{"compound": "Na2MnN2", "space_group": "Ibam", "method": "DFT (r2SCAN)", "splitting between the top valence band and the next same-spin band [eV]": 0.00}